{"compound": "bond scission of adsorbed CHOH that gives HCO* and H* on platinum (111)", "method": "harmonic transition-state theory on r2SCAN+rVV10//rev-vdW-DF2", "remark": "the same calculation in rev-vdW-DF2 missed its lab check on barriers", "log10(k1/s⁻¹), forward step, T = 200 °C": 11.4, "log10(k1/s⁻¹), forward step, T = 300 °C": 11.8, "log10(k1/s⁻¹), forward step, T = 400 °C": 12.0, "log10 of the reverse rate constant in s⁻¹ at 300 °C, per site at unit coverages": 8.0}
{"compound": "cyclo[C(CHCH2)CHCHCHCH]* → cyclo[C(CCH2)CHCHCHCH]* + H* on δ-Ni2Si(100) with Ni termination, lattice axes ordered b < a < c", "method": "harmonic transition-state theory on optB88-vdW//rev-vdW-DF2", "remark": "the same calculation in rev-vdW-DF2 missed its lab check on barriers", "log10(k1/s⁻¹), forward step, T = 200 °C": 1.5, "log10(k1/s⁻¹), forward step, T = 300 °C": 3.5, "log10(k1/s⁻¹), forward step, T = 400 °C": 4.9, "log10 of the reverse rate constant in s⁻¹ at 300 °C, per site at unit coverages": 11.4}